In6Sc5Zr (Immm), (001) surface plane, terminated by Sc2In2 over ScZrIn2 / r2SCAN / outer atoms move out from slab middle (Sc) 0.04 Å / outer atoms move out from slab middle (In) 0.03 Å
BCaGaO4 (Ccc2), (110) surface plane, terminated by Ca over O and B / r2SCAN / outer atoms move out from slab middle (Ca) -0.36 Å